According to r2SCAN+rVV10, the etch step (*Si)2(*SiH)Si(NH2) + H2O(g) + H2O(g) → (*Si)2(*SiH)Si(OH) + H2O(g) + NH3(g) (H2O replacing NH2, with a second H2O as the proton's relay) on Si(100)-(2×1) saturated with coadsorbed NH<sub>2</sub> and H (one of each per dimer, NH<sub>2</sub> in a same-side arrangement along the row) (1.18 nm² supercell) (remark: its k-points omit Γ, so the gap may be too wide) has a highest occupied level of the slab (before the step, relative to vacuum) of -4.54 eV, a lowest unoccupied level of the slab (before the step, relative to vacuum) of -3.02 eV, a highest occupied level of the slab (after the step, with any gaseous product gone, relative to vacuum) of -4.54 eV and a lowest unoccupied level of the slab (after the step, with any gaseous product gone, relative to vacuum) of -2.99 eV.

According to HSE06 (partly with r2SCAN force constants) + T-matrix and Boltzmann transport, Cu at an interstitial site (Cu<sub>i</sub>) in alpha-Al<sub>2</sub>O<sub>3</sub> (q = +1, defect density 1×10²⁰ cm⁻³, without phonon-carrier scattering) (remark: the same calculation in r2SCAN missed its lab check on dopants that give free carriers; the defect's scattering is probably a little low) has a mean phonon-defect scattering rate from the force-constant change alone (2 THz) of 0.80 ns⁻¹, a mean phonon-defect scattering rate from the force-constant change alone (3 THz) of 4.5 ns⁻¹, a mean phonon-defect scattering rate from the force-constant change alone (4 THz) of 18 ns⁻¹, a mean phonon-defect scattering rate from the force-constant change alone (6 THz) of 150 ns⁻¹, a mean phonon-defect scattering rate from the force-constant change alone (8 THz) of 140 ns⁻¹ and a mean phonon-defect scattering rate from the force-constant change alone (12 THz) of 160 ns⁻¹.

According to PBEsol + Boltzmann transport with a constant mean free path, Al2Ti (Cmmm) (r2SCAN structure, axes a < c < b) (remark: the same calculation in r2SCAN missed its lab check) has an apparent carrier density from the size of the mean Hall coefficient at 295 K of 5.50 ×10²² cm⁻³ and a Hall mobility at 295 K per nm of mean free path of 0.607 cm²/(V s).

According to transition-state theory on PBEsol with r2SCAN+rVV10's prefactor, Ru_1 on Au(100) (remark: the same calculation in r2SCAN+rVV10 missed its lab check on barriers; the adatom is metastable, as it's lower once it enters or rearranges the surface; the prefactor is assumed, and may be tenfold off) has a rate per path of exchange with a surface atom (25 °C) of 1.1e+08 s⁻¹, a rate per path of exchange with a surface atom (100 °C) of 9.4e+08 s⁻¹, a rate per path of exchange with a surface atom (250 °C) of 1.1e+10 s⁻¹ and a rate per path of exchange with a surface atom (400 °C) of 4.2e+10 s⁻¹.

According to RPBE//r2SCAN+rVV10, the reaction O-H* + Hf(NMe2)4 → O-Hf(NMe2)3* + HNMe2 (first ligand exchange) on AlN(10-10) passivated with OH on Al and H on N, one on each top-layer atom (surface cell area 0.93 nm²) (remark: r2SCAN+rVV10 missed its lab check on barriers; no saddle was found; the barrier from the intact adsorbed state is unknown) has an overall barrier (largest rise from any state to a later one, desorption included) of 0.00 eV.

According to DFT (r2SCAN), strontium-doped ZrO<sub>2</sub> in the polar Pca2_1 phase, Sr on 3.12% of cation sites with compensating V_O on 1.56% of O sites (epitaxial constraint: polar phase (111), biaxial strain -2%, orientation of lowest energy for this phase, 1 SQS, Zr<sub>31</sub>SrO<sub>63</sub>) (remark: not checked against measurements) has a shortest edge of the pseudocubic cell of 5.042 Å, a middle edge of the pseudocubic cell of 5.089 Å and a longest edge of the pseudocubic cell of 5.251 Å.

At the DFT (r2SCAN) level, an O atom (bonded to 2 In and 1 Ga at 1.94 to 2.14 Å) in amorphous In-Ga-Zn oxide (In:Ga:Zn = 2:2:1) (defect-free, quenched sample 4) (remark: such values missed their lab check; a learned potential made the glass) shows a quadrupole coupling C_Q of ¹⁷O of 4.82 MHz and a field-gradient asymmetry η of 0.87.

At the hybrid DFT (HSE06) level, Al<sub>2</sub>Ba<sub>3</sub>Ge<sub>2</sub> (Immm) (r²SCAN geometry, a < b < c setting) shows a mean Fermi velocity of 4.36 ×10⁵ m/s.

At the transition-state theory with Eckart tunneling on PBE0-D3(BJ)//ωB97X-D3(BJ) level, the gas-phase reaction CoCp(CO)2 + Si(CH3)(OSiH3)3 → Co(CH3)(CO)2 + Si(OSiH3)3(cyclo[CHCHCHCHCH]) (second reactant: a molecular model of a methyl; surface modeled: a low-k organosilicate) (remark: not checked against measurements; needs a change of spin, so may be far slower) shows a log10 of the rate constant in cm³ molecule⁻¹ s⁻¹ (100 °C, triplet path, high-pressure limit) of -50.2, a log10 of the rate constant in cm³ molecule⁻¹ s⁻¹ (200 °C, triplet path, high-pressure limit) of -43.0, a log10 of the rate constant in cm³ molecule⁻¹ s⁻¹ (300 °C, triplet path, high-pressure limit) of -38.2 and a log10 of the rate constant in cm³ molecule⁻¹ s⁻¹ (400 °C, triplet path, high-pressure limit) of -34.8.

According to DFT (r2SCAN), the complex formed by Si on the N site and O at an interstitial site (Si<sub>N</sub>–O<sub>i</sub>) in beta-N<sub>4</sub>Si<sub>3</sub> (ground-state configuration in each charge state) (remark: not checked against measurements) has a lowest principal value of the elastic dipole (positive if it expands the crystal) (charge -1, Fermi level at the valence band top) of 20.7 eV, a middle principal value of the elastic dipole (positive if it expands the crystal) (charge -1, Fermi level at the valence band top) of 23.7 eV and a highest principal value of the elastic dipole (positive if it expands the crystal) (charge -1, Fermi level at the valence band top) of 34.7 eV.

At the RPBE on rev-vdW-DF2 geometries level, one Pd atom on free-standing monolayer 1H-TaS2 with two S vacancies, one in each face and as close as they can be (remark: the same calculation in r2SCAN+rVV10 missed its lab check) shows a binding energy (at its deepest site, against the free atom, positive if bound) of 3.73 eV, an energy relative to the free atom (at the transition state for passing through) of -2.25 eV, an energy relative to an adatom on the pristine sheet (at its deepest site) of -1.43 eV and an energy relative to an adatom on the pristine sheet (at the transition state for passing through) of 0.05 eV.

According to r2SCAN+rVV10//rev-vdW-DF2, NiCl<sub>2</sub> adsorbed on the Al/Ni-terminated NiAl(110) surface (remark: the same calculation in rev-vdW-DF2 missed its lab check) has an adsorption energy (negative if bound) of -2.76 eV and a formation energy (against Ni(s), HCl(g) and H2(g)) of -1.69 eV.